Simulation summary

Compound	Space group	Case	Functional	Remark	Result
zircon (ZrSiO4)	-	P(Si) center, net spin 1 μB at charge -2 and 0 μB at charge -3, in a metastable form at charge -2	HISS	it has rearranged away from the named sites; one charge is never the lowest (negative U); such values missed their lab check	E_opt (vertical), electron photoionization to the conduction band from charge -3 3.28 eV; vertical photoluminescence energy for hole capture at charge -3 4.14 eV
copper	Fm-3m	random distribution of W on the Cu sublattice, 5.8 per 100 lattice sites	PBEsol	-	closest W···W contact 2.43 Å; shortest W–Cu distance 2.53 Å; closest Cu···Cu contact 2.46 Å
molybdenum phosphide	P-6m2	vacancy-mediated Ag diffusion, on Mo's site, paired with a vacancy of Mo	optB86b-vdW on r2SCAN geometries	not checked against measurements; a structure wasn't relaxed in its final electronic state	solute–vacancy binding energy (positive = attractive) 0.24 eV
sinoite (disilicon dinitride oxide)	-	Al(Si)-H(i), in its lowest form at each charge	HSE06	not checked against measurements	relaxation volume in charge state 0 4.5 Å³; slope of the defect formation energy versus biaxial strain in the (001) plane (tensile positive) for charge state 0 -69 meV/%; strain derivative of the defect formation energy under uniaxial tension along [100], charge state 0 -33 meV/%
diffusion of the Si self-interstitial along the coincidence interface of Si-terminated CoSi2(111) with Ti(0001)	-	matched at 7:12 surface cells, rotated by 10.9°, Ti strained by -2.2% and -2.2%	r2SCAN	this method missed its lab check; an idealized interface; may depend on the cell's width; metastable, as the host can rebuild around the defect; the host has moments that may be an artifact; the defect probably lies lower away from the interface; not relaxed in its magnetic state; the defect's lowest form includes an antisite, and might come apart; the interface was relaxed in a higher electronic state	defect segregation energy, E_seg, from the CoSi2 bulk to the boundary (negative for attraction) -1.11 eV
magnesium oxide	Fm-3m	Pd(Mg) center, charge +2, no free-carrier scattering, 1e20 defects/cm³	PBEsol (partly with r2SCAN force constants) + T-matrix and Boltzmann transport	the same calculation in r2SCAN missed its lab check on dopants that give free carriers; the defect's scattering is probably a little low	average phonon-defect scattering rate at 2 THz 1.2 ns⁻¹; average phonon-defect scattering rate at 3 THz 8.3 ns⁻¹; average phonon-defect scattering rate at 4 THz 45 ns⁻¹; average phonon-defect scattering rate at 6 THz 170 ns⁻¹; average phonon-defect scattering rate at 8 THz 90 ns⁻¹; average phonon-defect scattering rate at 12 THz 170 ns⁻¹
reconstructed hydroxylated tetragonal SrTiO3(001) with SrO termination, μ2-OH bridging two Sr plus lattice OH, after substitution of 0.8 OH/nm² by F	-	reaction OH(surface) + HF(g) → F(surface) + H2O(g), 1.21 nm² cell	RPBE//r2SCAN+rVV10	not checked against measurements	integral reaction energy at this coverage, averaged from zero coverage -0.82 eV
Pd in place of one Si atom 3.1 Å below the Si-terminated PtSi(011) surface	-	axes b < a < c	rev-vdW-DF2	this method missed its lab check on pure metals	substitution energy of Pd for Si relative to bulk Pd and bulk Si 1.11 eV; seg. energy (ref. like site at depth 5.1 Å, negative favors this site) 0.17 eV